First-principles data

orthorhombic TaCoB(112) slab (Pnma) / DFT (r2SCAN) / surface energy σ: 3.07 J m-2
monoclinic AgMg26Se26At (Cm) / HSEsol / volume: 26.3 Å³/atom